Crystal  Method  Result
phosphorus impurity occupying germanium site 2 in plane 2, surrounded by 4 Ge, at an amorphous Ti0.50Ge0.50 contact on germanium (sample 1)  HSE06 + SOC  bulk-to-site segregation energy -0.61 eV; ΔSBH for electrons -0.280 eV
Sn in a void on the film side of the a-Ti0.50Si0.50/Si interface (sample 23, site 1, coordinated by 4 Ti and 5 Si)  r2SCAN (VASP, relaxed, k points: 4, spin orbit: False)  bulk-to-site segregation energy -0.24 eV; ΔSBH for electrons -0.200 eV; volume change on adding the dopant 17.4 Å³
gallium dopant replacing germanium at site 7 of plane 1, next to 3 Ti, 2 Ge and 1 Si atoms, in an amorphous Ti0.50(Si,Ge)0.50 contact to Si0.5Ge0.5 (wide sample 3)  HSE06 + SOC  bulk-to-site segregation energy -0.84 eV; ΔSBH for electrons 0.056 eV
P-on-Si defect in atomic layer 4 (site 7, next to 4 Si atoms) of the Si/amorphous Ti0.50Si0.50 junction, wide sample 5  HSE06 + SOC  bulk-to-site segregation energy -0.5 eV; ΔSBH for electrons -0.521 eV
boron impurity occupying silicon site 1 in plane 3, surrounded by 4 Si, at an amorphous Ti0.50Si0.50 contact on silicon (sample 5)  r2SCAN (our DFT code, on VASP's structure, k points: 4)  bulk-to-site segregation energy -1.06 eV; ΔSBH for electrons 0.402 eV
arsenic replacing silicon at site 1 (surrounded by 2 Ge and 2 Si) in atomic layer 1 of sample 2 of an amorphous Ti0.33(Si,Ge)0.67 contact on Si0.5Ge0.5  HSE06 + SOC  bulk-to-site segregation energy -1.07 eV; ΔSBH for electrons -0.260 eV
Sb_Si defect with 2 Ti and 4 Si in its coordination shell at site 7 in plane 2 of the Si/a-Ti0.50Si0.50 junction (wide sample 1)  HSE06 + SOC  bulk-to-site segregation energy -0.6 eV; ΔSBH for electrons -0.081 eV
Al for Si in plane 3 (site 1, with 1 Ge and 3 Si as neighbours) at a contact of amorphous Ti0.50(Si,Ge)0.50 on Si0.5Ge0.5, wide sample 3  r2SCAN (our DFT code, on VASP's structure)  bulk-to-site segregation energy -0.25 eV; ΔSBH for electrons 0.168 eV
phosphorus replacing silicon at site 1 (surrounded by 2 Ge and 2 Si) in atomic layer 2 of sample 15 of an amorphous Ti0.50(Si,Ge)0.50 contact on Si0.5Ge0.5  HSE06 + SOC  bulk-to-site segregation energy -1.14 eV; ΔSBH for electrons -0.390 eV
C-doped a-Ti0.50Si0.50/Si contact (sample 1, dopant on Si site 1 in the film, coordination 4 Ti + 1 Si)  HSE06 + SOC  bulk-to-site segregation energy -0.66 eV; ΔSBH for electrons -0.073 eV
Se-doped a-Ni0.50Ge0.50/Ge contact (sample 3, dopant on Ge site 2 in the film, coordination 2 Ni + 3 Ge)  r2SCAN (our DFT code, on VASP's structure)  bulk-to-site segregation energy -1.58 eV; ΔSBH for electrons -0.134 eV
antimony impurity occupying silicon site 4 in plane 2, surrounded by 4 Si, at an amorphous Mo0.33Si0.67 contact on silicon (sample 2)  r2SCAN (our DFT code, on VASP's structure, spin orbit: False)  bulk-to-site segregation energy -0.81 eV; ΔSBH for electrons -0.238 eV
In impurity occupying Si site 1 in atomic plane 1 of an amorphous Ti0.62(Si,Ge)0.38 contact to Si0.5Ge0.5 (sample 3, neighbouring atoms: 3 Ti, 2 Ge and 1 Si)  r2SCAN (our DFT code, on VASP's structure, spin orbit: False)  bulk-to-site segregation energy -1.00 eV; ΔSBH for electrons -0.026 eV
C for Si in plane 4 (site 1, with 2 Ge and 2 Si as neighbours) at a contact of amorphous Ti0.62(Si,Ge)0.38 on Si0.5Ge0.5, sample 1  HSE06 + SOC  bulk-to-site segregation energy -0.04 eV; ΔSBH for electrons -0.005 eV
As in a void on the film side of the a-Zr0.50Si0.50/Si interface (sample 2, site 2, coordinated by 4 Zr and 3 Si)  HSE06 + SOC  bulk-to-site segregation energy -1.26 eV; ΔSBH for electrons 0.188 eV
Sn impurity occupying Si site 2 in atomic plane 1 of an amorphous Ti0.33(Si,Ge)0.67 contact to Si0.5Ge0.5 (sample 2, neighbouring atoms: 1 Ti, 2 Ge and 2 Si)  r2SCAN (our DFT code, unrelaxed, k points: 2, spin orbit: False)  bulk-to-site segregation energy -0.09 eV; ΔSBH for electrons -0.011 eV
selenium impurity occupying silicon site 1 in plane 1, surrounded by 4 Si, at an amorphous Ni0.50Si0.50 contact on silicon (sample 3)  r2SCAN (our DFT code, on VASP's structure)  bulk-to-site segregation energy -1.54 eV; ΔSBH for electrons -0.643 eV
Si/amorphous Ti0.50Si0.50 interface (sample 14) with Ga in place of Si at site 3 of layer 2 (neighboring atoms: 2 Ti and 4 Si)  r2SCAN (VASP, relaxed)  bulk-to-site segregation energy -1.36 eV; ΔSBH for electrons 0.100 eV; volume change on adding the dopant 0.877 Å³
Si/amorphous Ti0.50Si0.50 interface (sample 26) with As in place of Si at site 2 of layer 2 (neighboring atoms: 1 Ti and 4 Si)  HSE06 + SOC  bulk-to-site segregation energy -0.55 eV; ΔSBH for electrons -0.110 eV
gallium impurity occupying silicon site 3 in plane 2, surrounded by 4 Si, at an amorphous Ni0.50Si0.50 contact on silicon (sample 4)  HSE06 (our DFT code, unrelaxed)  bulk-to-site segregation energy -0.21 eV; ΔSBH for electrons 0.294 eV
S for Si in the film (site 1, with 3 Ge and 1 Si as neighbours) at a contact of amorphous Ti0.50(Si,Ge)0.50 on Si0.5Ge0.5, wide sample 1  HSE06 + SOC  bulk-to-site segregation energy -2.49 eV; ΔSBH for electrons -0.203 eV
substitutional boron impurity at the Si0.5Ge0.5/amorphous Ti0.50(Si,Ge)0.50 junction (sample 4, atomic plane 1, germanium site 2, adjacent to 2 titanium, 2 germanium and 2 silicon atoms)  HSE06 + SOC  bulk-to-site segregation energy -0.35 eV; ΔSBH for electrons 0.067 eV
As for Si in plane 1 (site 2, with 2 Mo and 3 Si as neighbours) at a contact of amorphous Mo0.33Si0.67 on Si, sample 1  HSE06 + SOC  bulk-to-site segregation energy -0.59 eV; ΔSBH for electrons 0.018 eV
sulfur impurity occupying silicon site 1 in plane 2, surrounded by 4 Si, at an amorphous Ti0.50Si0.50 contact on silicon (sample 14)  r2SCAN (VASP, unrelaxed)  bulk-to-site segregation energy -1.39 eV; ΔSBH for electrons -0.300 eV